Simulation summary

We ran PBEsol on KNa3Te2 (P-4m2) and found that its electron effective mass m* is 0.23 mₑ.